Calculated properties

1. ordered Hf0.5Zr0.5O2 in Pc, No. 7, Al_{Zr}-N_{O}, polar orthorhombic phase, Hf and Zr in alternate (001) planes, charge +1, spin 1/2, on the O site with 1 Hf and 2 Zr at a mean 2.11 Å, about C1 symmetry, nucleus: Hf with 7 O at 2.05 to 2.27 Å, 3.06 Å from the atom with the most spin: PBEsol on HSE06 geometries (remark: the isotropic part lacks core polarization) isotropic ¹⁷⁷Hf hyperfine coupling a 33.4 MHz, axial ¹⁷⁷Hf hyperfine coupling b (A∥ = a + 2b) 2.89 MHz
2. 2H-molybdenum(IV) selenide in P63/mmc, No. 194, Ag_{Mo} center: DFT-HSE06 (remark: not converged with the cell's size; less sure for a partly filled d or f shell) transition level above valence band (+1/0) 0.16 eV, transition level below conduction band (+1/0) 1.26 eV
3. La_Al at the 180° (10-10) domain wall in wurtzite AlN, zigzag inversion domain boundary (IDB*), charge state q = 0, one defect per 185 Å² of wall: HSE06 on r²SCAN+rVV10 geometries (remark: not checked against measurements; a deeper place may be missing) binding energy to the wall (positive if they attract) 0.064 eV
4. amorphous InGaZnO_x (In/Ga/Zn molar ratio 3/2/1), O atom (bonded to 1 Ga and 2 Zn at 1.84 to 1.92 Å), quenched structure 4, no defects: r²SCAN with semicore states (remark: such values missed their lab check; a learned potential made the glass) quadrupole coupling C_Q of ¹⁷O 5.30 MHz
5. initially bare Mo(211), after adsorbing 6.2 Br per nm², reaction Br(g) → Br(surface), 0.97 nm² cell: r²SCAN+rVV10 (remark: this method missed its lab check; r2SCAN+rVV10's magnetism here may be an artefact) mean reaction energy (from zero up to this coverage) -4.24 eV
6. H adsorbed on Ru(10-10), weakest-bound of 10 H_ads per cell (14.4 nm⁻²), lowest-energy site, the rest coadsorbed: rev-vdW-DF2 height of H above the clean surface's top atoms 0.86 Å, distance from H to the nearest Ru 1.86 Å, distance from H to the nearest H 2.05 Å, distance from H to the nearest other H of the layer 2.05 Å, Bader charge of H -0.18 e
7. bare Cu2O(111), reaction InMe3 → InMe2* + Me* (dissociative adsorption), in-plane supercell area of 1.24 nm²: r²SCAN+rVV10 (remark: a more strongly bound state lies off this path; includes a rearrangement of the surface; the gas binds more strongly elsewhere, from where a barrier would be higher; the reference surface relaxed to a lower form; the surface rearranged as it relaxed) zero-point correction to the adsorption energy before reaction 0.00 eV
8. hydroxylated monoclinic HfO2(-111), with 2.3 terminal OH, 2.3 bridging OH and 2.3 H2O per nm², surface O atom (bonded to H and Hf, and to Hf of the adsorbate; accepting an H bond from O; 0.3 Å below the adsorbate-free surface's top heavy atom) beside intact adsorbed Hf(NMe2)4, coverage 0.76 per nm²: r²SCAN+rVV10 (remark: at best metastable, as a reacted form is lower; a bond of the surface opens) bond length O-H 0.97 Å, bond length O-Hf 2.17 Å, bond length O-Hf (to the adsorbate) 2.34 Å, hydrogen-bond length from H to its acceptor (accepted from O) 1.72 Å
9. the reaction Ti(N(CH3)2)3(Cp)* → Ti(cyclo[CCHCHCHCH])(N(CH3)2)3* + H* on N/Ti-terminated TiN(100): harmonic transition-state theory on RPBE//rev-vdW-DF2 (remark: the reactant is unbound in this method, so this means little) log10 of the forward rate constant in s⁻¹ (200 °C) 5.4, log10 of the forward rate constant in s⁻¹ (300 °C) 6.9, log10 of the forward rate constant in s⁻¹ (400 °C) 8.0
10. GaSb (F-43m) with Ge on 1.56% of the Sb sites (2.7×10²⁰ cm⁻³), periodic array of neutral dopants, at the undoped r2SCAN+rVV10 lattice, no spin-orbit coupling: TASK on r²SCAN geometries (remark: not checked against measurements) Fermi level below the valence band edge 0.174 eV, Fermi level below the conduction band edge 1.052 eV
11. H3PO4-assisted hydrolysis of the Si–O bond in Si(CH3)2F-OSiH3 (a low-k organosilicate cluster model) in aqueous solution, associative attack at 1 molar etchant, with 3 more water molecules included explicitly: ωB97M-V/C-PCM//B3LYP-D4 (remark: this method missed its lab check) Gibbs energy barrier at 25 °C (largest rise from the reactants or any minimum reached first) 92.8 kJ/mol, log10 of the Eyring rate per bond in s⁻¹ (25 °C, 1 mol/L of etchant) -3.5
12. GaF3 (01-12) with one GaF3 unit added, reaction Ga(NMe2)* + F* + Ga(NMe2)3(g) → Ga(NMe2)2* + GaF(NMe2)2(g) at the added Ga atom (originally bonded to 6 F), surface area of 2.01 nm² per cell: ωB97M-V//r²SCAN+rVV10 (remark: not checked against measurements; a state may be metastable) reaction energy of the ligand's uptake -1.04 eV
13. clean Cu(111) surface, surface Cu atom (bonded to H and 9 Cu, and to Si of the adsorbate; 0.1 Å above the adsorbate-free surface's top heavy atom) beside reacted SiH3(OH) (split into H3OSi (on Cu) and H (on Cu)), adsorption density 1.14 nm⁻²: r²SCAN+rVV10 (remark: other products may be lower) bond length Cu-H 1.70 Å, shortest bond length Cu-Cu 2.50 Å, longest bond length Cu-Cu 2.59 Å, bond length Cu-Si (to the adsorbate) 2.38 Å
14. the reaction NbI5* → NbI4* + I* on Si-terminated NbSi2(10-12) precovered with 5.2 I per nm², 1.53 nm² cell: r²SCAN+rVV10//rev-vdW-DF2 (remark: the same calculation in rev-vdW-DF2 missed its lab check on clean surfaces' barriers; only an estimate, as no saddle converged; it binds differently on the clean surface) energy of the transition state less that on the clean surface, both relative to the gas 2.35 eV
15. gas-phase protolytic ligand exchange between PtF6 and (CH3)3CNH2 forming Pt((CH3)3CNH)F5 and HF: ωB97X-D3(BJ) (remark: a species has a lower, rearranged form; a species is a high-lying triplet, not what would really form) reaction entropy at 298 K and 1 bar -2.0 J/(mol K), zero-point contribution to the reaction enthalpy -10.9 kJ/mol
16. intermediate of the gas-phase ligand exchange Co(EtCp)2 + AlH3 → CoH(EtCp) + AlH2(EtCp), doublet, both the original and the newly formed bonds present: ωB97X-D3(BJ) Co-C distance (bond that the reaction breaks) 2.13 Å, Co-C Mayer bond order (bond that the reaction breaks) 0.92, Al-H distance (bond that the reaction breaks) 1.72 Å, Al-H Mayer bond order (bond that the reaction breaks) 0.47, Co-H distance (bond that the reaction forms) 1.54 Å, Co-H Mayer bond order (bond that the reaction forms) 0.52
17. gas-phase reaction Ru(C2H5)Cp(CO)2 + C6H5OH → Ru(OC6H5)Cp(CO)2 + C2H6, second reactant: a molecular model of a phenolic hydroxyl; surface modeled: an oxidised carbon mask, or a resist: ωB97X-D3(BJ) transition-state entropy at 298 K and 1 bar (relative to the separated reactants, singlet path, step 2 of 2) -169.6 J/(mol K), zero-point contribution to the transition-state enthalpy (relative to the separated reactants, singlet path, step 2 of 2) -0.2 kJ/mol
18. WF6 on a GaN(10-10) slab terminated by one NH2 per top Ga atom and one H per top N atom, molecular adsorption, coverage 1.01 nm⁻²: rev-vdW-DF2//r²SCAN+rVV10 (remark: not checked against measurements; a bond of the surface opens) adsorption energy (negative if bound) -1.23 eV
19. layered hexagonal GaN co-doped with 8.33 cat% Ca and 8.33 cat% Hf, held flat, 0% biaxial strain relative to the wurtzite phase's (0001) plane, one Ga40Ca4Hf4N48 SQS cell: HSE06 on r²SCAN+rVV10 geometries (remark: this method missed its lab check) computed band gap (counting any defect levels) 2.71 eV
20. dimerized Ge(100) (2×1) fully covered by SH/H pairs, one per dimer, with the SH groups in line along one side of the row, surface S atom (bonded to H and Ge, and to Hf of the adsorbate; level with the adsorbate-free surface's top heavy atom) beside the adsorbed product of the step S-H* + HfCl4 → S-HfCl3* + HCl, adsorption density 0.78 nm⁻²: HSE06 ΔSCF on r²SCAN+rVV10 geometries (remark: its lab check passed, but had no case like this; the product may have lower forms) core-level S 2p3/2 binding energy (from the vacuum level of the adsorbate-free surface, calibrated to one measured line) 168.00 eV
21. aluminium nitride (AlN), As_{Al} center, net magnetization 0 μB (q = +2), 1 μB (q = +1): DD-r²SCAN (remark: one charge is never the lowest (negative U); such barriers missed their lab check, and real ones can be far lower) Marcus capture barrier (electron capture at charge +2) 0.12 eV, classical capture barrier from the configuration-coordinate curves (hole capture at charge +1) 0.95 eV, Marcus capture barrier (hole capture at charge +1) 0.93 eV
22. Rh(211) surface step CH3OH(a) → CH3O(a) + H(a) (1.7 MeCp/nm² preadsorbed), in-plane cell area 1.78 nm²: RPBE//rev-vdW-DF2 (remark: not checked against measurements; the layer has a lower arrangement that the search missed) reaction energy (each species adsorbed separately) -0.44 eV
23. a-InGaZnO4 (cooling rate 270 K/ps), O atom (neighbours Zn at 1.96 Å (which has 4 O), In at 2.10 Å (4 O), In at 2.24 Å (6 O), In at 2.37 Å (6 O)), pristine, quenched model 6, 1 eV broadening, energies calibrated against the measured ZnO peak: r²SCAN with a full core hole (remark: such values missed their lab check; a learned potential made the glass) onset of the O K-edge absorption (where the cross-section reaches 0.25 Mb) 531.58 eV, centroid of the O K-edge absorption (over 528 to 548 eV) 538.02 eV, peak energy of the O K-edge absorption (the only peak) 534.9 eV
24. LiF(100), ligand transfer F* + PCl3 → Cl* + PFCl2, which hands Cl to a top Li atom (originally bonded to 5 F), 1.18 nm² cell: r²SCAN+rVV10 (remark: the product has a lower form) length of the new Cl-Li bond in the product 2.31 Å
25. ZrO2:Ca (Pca2₁, 6.25% cation-site substitution, 3.12% of O sites vacant for charge balance), coherent with the (001) plane of the polar phase at 0% biaxial strain, in its own most stable orientation, one SQS supercell (Zr30Ca2O62): DFT-PBEsol (remark: not checked against measurements; the polar phase is strongly distorted; the best-oriented polar phase is strongly distorted) energy relative to the polar Pca21 film 0.0 meV per formula unit
26. first intermediate in the aqueous oxidation of the Si-Si bond of SiHF-Si on an edge of a ten-atom cage cut from silicon and capped with H, as on a (100) face (a cluster model of silicon) by H2O2 with F⁻, 3 further explicit waters, etchant at 1 mol/L, its parts already together, multistep oxidation; at this point: adduct: B3LYP-D4/C-PCM Si-Si distance (bond to the leaving group) 2.349 Å, Si-O distance (new bond) 2.384 Å, angle between the new bond and the bond to the leaving group 84 degrees
27. clean GaP(110) slab, etch step (*P)2(*PF)GaF → the surface without it + GaF(g) (GaF leaving; once the site has reacted with 1 F2), surface area of 1.25 nm² per cell: r²SCAN+rVV10 zero-point correction to the reaction energy (to the separated products) -0.08 eV
28. cubic yttrium sesquioxide in Ia-3, No. 206, Si_{Y}-Si_{Y}, ground-state configuration in each charge state: DFT-r2SCAN (remark: not checked against measurements) lowest principal value of the elastic dipole (positive if it expands the crystal) (charge +2, Fermi level at the valence band top) -31.5 eV, middle principal value of the elastic dipole (positive if it expands the crystal) (charge +2, Fermi level at the valence band top) -25.4 eV, highest principal value of the elastic dipole (positive if it expands the crystal) (charge +2, Fermi level at the valence band top) -15.6 eV
29. thermal ALD of Ti5Si3 on Si/Ti-terminated Ti5Si3(0001) from TiCl4, then SiCl4, then H2, doses: 10 Pa for 2 s then 100 Pa for 10 s then 100 Pa for 10 s, with 5 s purges: a mean-field microkinetic model on r²SCAN+rVV10//rev-vdW-DF2 (worse than guessing on published processes) (remark: this model missed its lab check; some by-products' volatility is assumed; no growth of Ti5Si3; that may be false, as this functional puts deposition too far uphill) net Si growth per cycle (200 °C) -0.026 atoms/nm², net Ti growth per cycle (200 °C) -0.043 atoms/nm²
30. amorphous In2O3 (a-In2O3), In atom (bonded to 5 O; 3.24 Å from the defect) at interstitial H (charge +1; as a hydroxyl; nearest metals In at 2.4 Å, In at 2.6 Å, In at 2.7 Å, In at 2.9 Å and In at 3.0 Å): DFT-r2SCAN (remark: such values missed their lab check, which had only other elements; a learned potential made the glass) quadrupole coupling C_Q of ¹¹⁵In 198 MHz, field-gradient asymmetry η 0.69
31. Li-Y codoped zincblende ZnO with 8.33% and 8.33% of the cations replaced, respectively, zero stress, one Zn40Li4Y4O48 special quasirandom structure (SQS): r²SCAN+rVV10 volume per cation site 23.95 Å³
32. gas-phase dissociation MnCp(CO)2(CNMe) → Mn(CO)2(CNMe) + Cp, CNMe: methyl isocyanide: B2GP-PLYP-D3(BJ)//ωB97X-D3(BJ) (remark: not checked against measurements; the double hybrid and the other functionals disagree; spin-contaminated) bond dissociation energy at 0 K 6.48 eV